Simulation summary

We ran VASP (PBEsol with hybrid band edges) on ZnTe, doped with 10^18.02 cm⁻³ Cu, grown at 550 °C with anion share 1 and found that its log10 of the free hole concentration p in cm⁻³ is 17.51, its thermal ionisation energy of the acceptor is 0.109 eV, its log₁₀(compensating charge density/cm⁻³) is 15.08 and its thermodynamic supersaturation is -0.212 eV.
When aluminum-doped 4H-SiC with a doping concentration of 10^17.8 cm⁻³, grown at 2200 °C, an anion share of 1 and a hydrogen pressure of 10^−1 bar is calculated with our DFT code (r2SCAN) (remark: hydrogen from H2 or its compound with the anion, whichever gives it the lower chemical potential), the log10 of the free hole concentration p in cm⁻³ is 17.31, the log₁₀(compensating charge density/cm⁻³) is 13.86, the log10 of the solid solubility limit in atoms/cm³ is 20.65 and the thermodynamic supersaturation is -2.09 eV.
When 1200 °C-grown Si with 10^19.3/cm³ Ga doping is calculated with our DFT code (r2SCAN), the log10 of the free hole concentration p in cm⁻³ is 19.30, the log10 of the solid solubility limit in atoms/cm³ is 20.51 and the thermodynamic supersaturation is -0.535 eV.
We ran VASP (PBEsol) on WS$_{2}$ containing 10^20.7 Ta atoms/cm³, grown at 1100 °C and anion richness 0.8 (0 = anion-poor, 1 = anion-rich) and found that its log10 of the free hole concentration p in cm⁻³ is 20.70 and its thermodynamic supersaturation is -0.230 eV.